First-principles data

compound & symmetry & system & theory & remark & ω$_{max}$(Γ) [cm⁻¹] \\
\hline
Pu$_{2}$SOH$_{2}$ & P-4m2, #115 & - & SevenNet-l3i5 (machine-learned potential) & without LO-TO splitting & 1027 \\
Pd5Ga & Pmmn & - & PBEsol & without LO-TO splitting & 226 \\
Zn$_{2}$PAs$_{3}$ & Cmc2$_{1}$, #36 & - & PET-OMAD-S (machine-learned potential) & without LO-TO splitting & 375 \\
AgAuIn$_{2}$Te$_{4}$ & I-42m, #121 & - & PET-OMat-S+D3(BJ) (machine-learned potential) & without LO-TO splitting & 168 \\
Nb4Ni3 & P6/mmm & - & HSE06 & without LO-TO splitting & 338 \\
Al$_{5}$N$_{3}$As$_{2}$ & I4/mmm, #139 & - & PBEsol & without LO-TO splitting & 738 \\
Rh$_{2}$CuAl$_{4}$ & R-3m, #166 & - & MACE-MPA-0 (machine-learned potential) & without LO-TO splitting & 331 \\
Y$_{2}$Cr$_{2}$CSi$_{2}$ & C2/m, #12 & - & PET-OMat-S (machine-learned potential) & without LO-TO splitting & 637 \\
FePtP$_{6}$ & C2/m, #12 & - & PET-OMat-S (machine-learned potential) & without LO-TO splitting & 456 \\
In$_{2}$B$_{2}$Al$_{3}$P$_{7}$ & R3m, #160 & - & PET-OMat-S+D3(BJ) (machine-learned potential) & without LO-TO splitting & 732 \\
LuSc5Se4P4 & P-1 & - & MACE-MPA-0 (machine-learned potential) & without LO-TO splitting & 309 \\
Al2B3P4As & R3m & - & SevenNet-l3i5 (machine-learned potential) & without LO-TO splitting & 796 \\
InPO4 & P6222 & - & PBEsol & without LO-TO splitting & 1170 \\
Zn$_{2}$Al$_{2}$SiGeO$_{8}$F$_{2}$ & C2, #5 & - & PBEsol & without LO-TO splitting & 926 \\
CoTeCl & C2/m, #12 & - & rVV10 & without LO-TO splitting & 261 \\
TaCoRu & P6$_{3}$/mmc, #194 & - & HSE06 & without LO-TO splitting & 284 \\
Tl2FeSe2 & Ibam & - & PET-OMat-S (machine-learned potential) & not the ground state; without LO-TO splitting & 222 \\
HfZr & P-6m2 & +2% biaxial strain in the (0001) plane & PBEsol & without LO-TO splitting & 140 \\
KRbCd$_{2}$Rh$_{2}$Cl$_{12}$ & C2, #5 & - & PET-OMat-S (machine-learned potential) & without LO-TO splitting & 306 \\
Ti2Au2AlIn & P-4m2 & - & LDA & without LO-TO splitting & 302 \\
Hf2Ir2Co2InSn & P-4m2 & - & PET-OMat-S (machine-learned potential) & without LO-TO splitting & 188 \\
In2Pd6B & Fm-3m & - & PET-MAD-S 1.6 (machine-learned potential) & without LO-TO splitting & 572 \\
Rb$_{2}$KNaCu$_{2}$Sb$_{2}$ & Pm, #6 & - & PET-OMat-S (machine-learned potential) & without LO-TO splitting & 234 \\
C$_{5}$H$_{5}$Br$_{2}$N & Pca2$_{1}$, #29 & at 4.5 GPa & PET-MAD-S 1.6+D3(BJ) (machine-learned potential) & without LO-TO splitting & 3271 \\
GaAl$_{3}$P$_{3}$Bi & R3m, #160 & - & HISS+SOC & without LO-TO splitting & 422 \\
PbN3I & P21/m & - & PBEsol & without LO-TO splitting & 2155 \\
RbTlSc$_{2}$Se$_{4}$ & P-6m2, #187 & - & SevenNet-0 (machine-learned potential) & without LO-TO splitting & 244 \\
CdHg$_{2}$S$_{3}$ & Cc, #9 & - & SevenNet-0 (machine-learned potential) & without LO-TO splitting & 271 \\
LiZrPtGa & F-43m, #216 & - & MACE-MPA-0 (machine-learned potential) & without LO-TO splitting & 411 \\
Ir$_{7}$Ga & Fm-3m, #225 & - & PBEsol & without LO-TO splitting & 218 \\
In$_{3}$Ga$_{2}$PAs$_{4}$ & Cm, #8 & - & PET-OMAD-S (machine-learned potential) & without LO-TO splitting & 333 \\
YRh$_{2}$Zn$_{3}$ & P6/mmm, #191 & - & PET-OMAD-S (machine-learned potential) & without LO-TO splitting & 274 \\